* monoclinic HfO2 in P21/c, Mg on Hf's site next to Mg on Hf's site: HSE06 hybrid DFT (remark: the host may rearrange around Mg_Hf–Mg_Hf(0)) total magnetic moment in charge state 0 0 μ_B
* silicon (Si), P–Zn defect pair (P_Si–Zn_Si): HSE06 hybrid DFT total magnetic moment in charge state 0 1 μ_B, total magnetic moment in charge state -1 0 μ_B